melt-quenched amorphous InGaZnO4 (quench rate 270 K/ps), O atom (neighbours Zn at 2.01 Å (which has 3 O), Ga at 2.02 Å (4 O), Zn at 2.08 Å (4 O), In at 2.19 Å (5 O); 2.51 Å from the defect) at an O vacancy holding one H (charge +1; as H on metal; the missing O was bonded to 1 In, 1 Ga and 1 Zn; nearest metals Ga at 1.8 Å, Zn at 1.9 Å, In at 2.2 Å, Zn at 3.2 Å and Ga at 3.2 Å) by r2SCAN (remark: such values missed their lab check; a learned potential made the glass) → nuclear quadrupole coupling constant C_Q of ¹⁷O 5.82 MHz, EFG asymmetry parameter η 0.25